Calculated properties

crystal & symmetry & functional & remark & enthalpy of mixing ΔH_mix from the Pmn21 end members WTe2 and WS2 [meV atom⁻¹] \\
\hline
monoclinic ordered WTe1.75S0.25 & Pm & PET-MAD-S 1.6 (machine-learned potential) & doubtful: it includes the strain energy of another functional's geometry & 35.67 \\